| Crystal | Symmetry | Case | Functional | Remark | Result | lab value |
|---|---|---|---|---|---|---|
| BiMg4N6Sb | Cm | - | HSE06 hybrid DFT | - | calculated band gap 2.03 eV | - |
| ordered Rb0.5K0.5CdCl2Br | I4/mmm | - | PET-MAD-S 1.6 (machine-learned potential) | - | shear modulus (Hill average) 14.55 GPa; Young's modulus (Hill average) 38.04 GPa; highest zone-centre vibration of the computed cell 278.7 cm⁻¹; Poisson's ratio (Hill average) 0.307; longitudinal speed of sound in a polycrystal 3.795 km/s; transverse speed of sound in a polycrystal 2.001 km/s | - |
| ordered Mg0.4Zn0.6Te | R3m | - | r2SCAN meta-GGA | - | lowest optical phonon at the zone centre (negative if imaginary) 28.11 cm⁻¹; mean electronic relative permittivity 6.540; long-wavelength refractive index (mean over directions) 2.557 | - |
| CaCd2In | Fm-3m | keeping the CaAg2In lattice | DFT-LDA | - | density of states within about 0.2 eV of the Fermi level 0.314 states/eV per atom | - |
| zinc-blende GaN | F-43m | - | r²SCANh | - | calculated smallest direct gap 2.842 eV | band gap = 3.28 eV (zinc blende, direct) |
| ordered Ga0.5Al0.5As0.75Sb0.25 | C2 | under biaxial strain of -3% in the (001) plane | GFN1-xTB (tight binding) | without LO-TO splitting | highest zone-center phonon frequency 370 cm-1 | - |
| ordered MgHf0.5Ti0.5O3 | R3 | - | HSE06 hybrid DFT | - | density 5.747 g/cm³; mean distance to the nearest neighbour 1.963 Å; lattice constant a 5.162 Å; lattice constant c 13.94 Å; mean distance from Ti to its 3 nearest neighbours 1.884 Å; mean distance from Hf to its 3 nearest neighbours 2.000 Å | - |
| CFeY2Zn | P4/mmm | ε = +3.6% along [110], all other strain components zero | HSE06 hybrid DFT | - | density of states within about 0.2 eV of the Fermi level 0.347 states/eV per atom; energy relative to the unstrained cell 11.66 meV/atom; uniaxial stress, positive in tension 5.692 GPa | - |
| BeHg3TeS3 | R3m | - | r²SCAN+SOC | doubtful | hole mass (harmonic mean over directions) 0.289 m_e | - |
| LiIO3 (lithium iodate) | P6_3 | - | DFT (PBEsol) | without LO-TO splitting | highest zone-center phonon frequency 777 cm-1 | highest zone-centre phonon = 848 cm⁻¹ (single crystal, E1 polar mode, Raman) |
| Cd2Mg3Te6Zn | P1 | - | r²SCAN0 | - | calculated smallest direct gap 3.394 eV | - |
| Ba3NP | P6_3/mmc | - | DFT (PBEsol) | - | formation energy -0.80 eV/atom | - |
| AuLaSi | Pmmm | - | PET-MAD-S 1.6 (machine-learned potential) | without LO-TO splitting | highest zone-center phonon frequency 344 cm-1 | - |
| OScTi | P4/nmm | - | BLYP | - | volume 13.9 Å³/atom | - |
| In2S2Te | I4_1md | - | DFT (PBEsol) | - | volume 31.1 Å³/atom | - |
| AgLi | Fd-3m | - | DFT (PBEsol) | - | electron-phonon coupling constant λ 0.292; electrons' mean free path at 300 K 14.31 nm | - |